optB88-vdW//r2SCAN+rVV10 predicts that the reaction [C2H5S]* + MoCl5 → Cl* + [C2H5S]MoCl4 at a full inhibitor layer of ethanethiol (bound by EtSH → C2H5S* + ½ H2; 6.1 per nm²) on bare W(110) (1.48 nm² cell) (remark: not checked against measurements; the adsorbed precursor is ionized, so this holds only at about one per cell) has an activation energy from the adsorbed state of 2.31 eV.
r2SCAN+rVV10 gives the reaction C6H13* → C6H12 + H* at a full inhibitor layer of hexanethiol (bound by HexSH → C6H13* + S* + ½ H2; 2.6 per nm²) on bare Mo(110) surface (1.54 nm² cell) (remark: this method missed its lab check on layers' densities and losses) an energy barrier of 0.31 eV, a reaction energy to the adsorbed products of 0.06 eV, an overall reaction energy to the desorbed, non-interacting products of 1.35 eV and an E_des of the gaseous product of 1.29 eV.
r2SCAN+rVV10 gives the reaction Hf-O-H* + HfCl4 → Hf-O-HfCl3* + HCl (next cycle's ligand exchange; following O-H* + HfCl4 → O-HfCl3* + HCl and then O-HfCl3* + H2O → O-HfCl2(OH)* + HCl and then O-HfCl2(OH)* + H2O → O-HfCl(OH)2* + HCl and then O-HfCl(OH)2* + H2O → O-Hf(OH)3* + HCl; the grafted Hf is bonded to one O and one OH of the surface) on α-cristobalite SiO2(101) surface with a single-silanol density of 4.9 nm⁻² (1.63 nm² cell) (remark: this method missed its lab check on barriers; a lower path may exist) an activation barrier relative to the adsorbed state of 1.27 eV, a relative energy of the transition state (zero = separated reactants) of -0.76 eV, an Ea,rev (from adsorbed products) of 0.11 eV and an energetic span of the reaction path, desorption included (largest rise from any state to a later one) of 1.33 eV.
rev-vdW-DF2//r2SCAN+rVV10 gives the reaction BH3(g) → BH2* + H* (dissociative adsorption) at neighbouring atoms of two dimers in one row (bare Ge and bare Ge) on unpassivated, adsorbate-free Si(001) surface, 2×1 (2.36 nm² cell) (remark: r2SCAN+rVV10 missed its lab check on barriers; a higher saddle may lie on the way) an activation barrier relative to the adsorbed state of 1.01 eV, a relative energy of the transition state (zero = separated reactants) of -0.62 eV and an activation energy for the back reaction of 0.25 eV.
HSE06-D3(BJ)//r2SCAN+rVV10 predicts that the reaction Br* + H* → HBr(g) (recombinative desorption) at two bonded surface atoms (Ge-Br and Ge-H) on H-terminated Ge(110) except at the reaction site (1.36 nm² cell) (remark: r2SCAN+rVV10 missed its lab check on barriers) has an energy barrier of 2.02 eV, an Ea,rev (from adsorbed products) of 0.07 eV and an energetic span of the reaction path, desorption included (largest rise from any state to a later one) of 2.35 eV.
rev-vdW-DF2//r2SCAN+rVV10 gives the etch step (*Si)(*SiH)2SiF + HF(g) → (*Si)(*SiH)SiF2 + *SiH2 (HF breaking the Si-Si chain bond) on Si(110), with one H on each top Si atom (1.25 nm² cell) (remark: r2SCAN+rVV10 missed its lab check on barriers) an activation barrier relative to the adsorbed reactants of 1.75 eV, a transition state energy ETS referenced to the free reactants of 1.48 eV and an energy barrier for the reverse reaction of 1.75 eV.
rev-vdW-DF2//r2SCAN+rVV10 gives the reaction O-H* + ZnMe2 → O-ZnMe* + CH4 (first ligand exchange) on hydroxylated wurtzite ZnO(0001) surface with a bridging OH density of 5.6 nm⁻² (1.08 nm² cell) (remark: r2SCAN+rVV10 missed its lab check on barriers; a higher saddle may lie on the way; the polar slab has an unscreened field; the saddle covers only a later part of the step) a ΔE‡ (from the start of the path) of 0.47 eV, a relative energy of the transition state (zero = separated reactants) of -0.43 eV and an Ea,rev (from adsorbed products) of 0.93 eV.
r2SCAN on r2SCAN+rVV10 geometries gives the reaction Si-Si + H2O → Si-OH + H-Si of one molecule with one Si-Si bond in hydrogenated amorphous Si network (H12Si108) in which 10% of the atoms are H (mean over 3 typical bonds) (remark: barely checked against measurements; a learned potential made the glass; probably about 0.2 eV too low, to judge by coupled cluster on molecules; many such bonds gave no path; at some sites a higher saddle may lie on the way) a transition-state energy above the molecule's lowest state beside the bond of 1.02 eV.
r2SCAN+rVV10 predicts that the reaction Cl* + H* → HCl(g) (recombinative desorption) at the two atoms of one dimer (Ge-Cl and Ge-H) on otherwise clean Ge0.875Sn0.125(001)-2×1 with its in-plane lattice constant fixed to that of Ge (strain −1.9%) (2.56 nm² cell) (remark: this method missed its lab check on barriers; one random arrangement of the alloy) has an energy barrier of 1.62 eV, an Ea,rev (from adsorbed products) of 0.02 eV and an energetic span of the reaction path, desorption included (largest rise from any state to a later one) of 1.89 eV.
RPBE//r2SCAN+rVV10 gives the reaction CH3* + H* → CH4(g) (recombinative desorption) at two bonded surface atoms (Ga-CH3 and As-H) on otherwise adsorbate-free Al0.5Ga0.5As(110) surface (1.36 nm² cell) (remark: r2SCAN+rVV10 missed its lab check on barriers; a higher saddle may lie on the way; one random arrangement of the alloy) an energy barrier of 1.47 eV and an Ea,rev (from adsorbed products) of 2.03 eV.
ωB97M-V//r2SCAN+rVV10 predicts that the reaction N-H* + N-Si(SiCl3)Cl2* → (N)2Si(SiCl3)Cl* + HCl (later ligand exchange; following N-H* + Si2Cl6 → N-Si(SiCl3)Cl2* + HCl; the grafted Si is bonded to one NH of the surface; SiCl3 = trichlorosilyl) on β-Si3N4(0001) with 6.0 NH2 and 6.0 NH per nm² (1.50 nm² cell) (remark: r2SCAN+rVV10 missed its lab check on barriers; may be largely strain; the saddle may be that of another motion) has an energy barrier of 1.52 eV.
RPBE//r2SCAN+rVV10 gives the reaction SiMe(NMe2)3 → SiMe(NMe2)2* + NMe2* (SiMe(NMe2)3 = tris(dimethylamino)(methyl)silane) on TiN(100) (clean surface) (1.16 nm² cell) (remark: r2SCAN+rVV10 missed its lab check on barriers) an activation energy from the adsorbed state of 1.07 eV and a ΔETS (vs. separated reactants) of 2.36 eV.